DFT results

Within r2SCAN, MgO [Fm-3m] (shear plane (111), shear direction [1-10], remaining stresses zero) (remark: past the first instability in r2SCAN) is found to have a minimum phonon frequency over q-points commensurate with a small supercell at a shear strain of 17.5% (excluding acoustic modes at Γ, imaginary given as negative) of -3.00 THz, a minimum phonon frequency over q-points commensurate with a small supercell at a shear strain of 21% (excluding acoustic modes at Γ, imaginary given as negative) of -5.06 THz and a minimum phonon frequency over q-points commensurate with a small supercell at a shear strain of 24.5% (excluding acoustic modes at Γ, imaginary given as negative) of -6.12 THz.
Al [Fm-3m] (uniaxial tension along [100] superimposed on a constant hydrostatic pressure of 8 GPa, other stress components relaxed, stress and strain relative to the hydrostatic state) was studied in r2SCAN, where its lowest normal-mode frequency of a small supercell at tensile strain ε = 12.5% (centre-of-mass translations omitted, negative for an unstable mode) equals 2.63 THz and its lowest normal-mode frequency of a small supercell at tensile strain ε = 15% (centre-of-mass translations omitted, negative for an unstable mode) equals 1.74 THz.
Ru [P63/mmc] (in compression along [10-10], other stresses relaxed) was studied in r2SCAN (remark: past the first instability in r2SCAN), where its lowest phonon frequency at 11% compressive strain (small-supercell wavevectors, translational modes excluded, negative if imaginary) equals -2.26 THz.
GaN [P6<sub>3</sub>mc] (wurtzite, (0001)[1-100] shear at a fixed hydrostatic pressure of 4 GPa, other stress components relaxed, stress and strain relative to the hydrostatic state) was studied in r2SCAN, where its minimum phonon frequency over q-points commensurate with a small supercell at a shear strain of 31.5% (excluding acoustic modes at Γ, imaginary given as negative) equals 1.25 THz.
W [Im-3m] (in shear on (110) along [001], other stresses relaxed) was studied in r2SCAN, where its minimum phonon frequency over q-points commensurate with a small supercell at a shear strain of 28% (excluding acoustic modes at Γ, imaginary given as negative) equals 2.12 THz.
CoSi<sub>2</sub> [Fm-3m] (fluorite structure, equibiaxial tensile strain in the (111) plane, relaxed along the plane normal) was studied in r2SCAN, where its lowest vibrational frequency of a small supercell biaxially strained by 4% (rigid translations removed, imaginary shown as negative) equals 2.17 THz.
Within r2SCAN, ZrB2 [P6/mmm] (AlB2-type structure, in shear on (11-20) along [0001], other stresses relaxed) is found to have a minimum phonon frequency over q-points commensurate with a small supercell at a shear strain of 14% (excluding acoustic modes at Γ, imaginary given as negative) of 4.11 THz and a minimum phonon frequency over q-points commensurate with a small supercell at a shear strain of 21% (excluding acoustic modes at Γ, imaginary given as negative) of 2.48 THz.
TiN [Fm-3m] (under equibiaxial tensile strain in the (100) plane, relaxed along the normal) was studied in r2SCAN (remark: past the first instability in r2SCAN), where its lowest vibrational frequency of a small supercell biaxially strained by 6% (rigid translations removed, imaginary shown as negative) equals -1.14 THz, its lowest vibrational frequency of a small supercell biaxially strained by 8% (rigid translations removed, imaginary shown as negative) equals -2.69 THz and its lowest vibrational frequency of a small supercell biaxially strained by 12% (rigid translations removed, imaginary shown as negative) equals -3.79 THz.
Ta [Im-3m] (tensile axis [111], superimposed isotropic tension held at 2 GPa, remaining stresses relaxed, with the hydrostatically expanded crystal as the stress and strain reference) was studied in r2SCAN (remark: the structure may change to another form before the highest stress; past the first instability in r2SCAN), where its lowest normal-mode frequency of a small supercell at tensile strain ε = 20% (centre-of-mass translations omitted, negative for an unstable mode) equals -0.35 THz and its lowest normal-mode frequency of a small supercell at tensile strain ε = 32.5% (centre-of-mass translations omitted, negative for an unstable mode) equals -1.78 THz.
ZrO2 [P42/nmc] (tetragonal structure, in shear on (011) along [100], other stresses relaxed) was studied in r2SCAN, where its minimum phonon frequency over q-points commensurate with a small supercell at a shear strain of 3.5% (excluding acoustic modes at Γ, imaginary given as negative) equals 2.61 THz.
Ir [Fm-3m] (shear plane (001), shear direction [110], remaining stresses zero) was studied in r2SCAN (remark: past the first instability in r2SCAN), where its minimum phonon frequency over q-points commensurate with a small supercell at a shear strain of 10.5% (excluding acoustic modes at Γ, imaginary given as negative) equals -0.65 THz and its minimum phonon frequency over q-points commensurate with a small supercell at a shear strain of 17.5% (excluding acoustic modes at Γ, imaginary given as negative) equals -3.29 THz.
Within r2SCAN, TiSi<sub>2</sub> [Fddd] (C54 structure, axes b < a < c, in compression along [001], other stresses relaxed) (remark: past the first instability in r2SCAN) is found to have a lowest phonon frequency at 16% compressive strain (small-supercell wavevectors, translational modes excluded, negative if imaginary) of -3.22 THz.